Task: estimate the r²SCAN result for NaCdVF6 (P-31c, No. 163).
Answer: magnetization M 0.22 μ_B/atom